First-principles data

DD-RSH-CAM gives Sr on Dy's site in Sr2DyNbO6 (P21/c) (remark: further charges may be stable; 4f levels left out) a transition level (+/−) above Ev of 1.80 eV and a transition level (+/−) below Ec of 4.37 eV.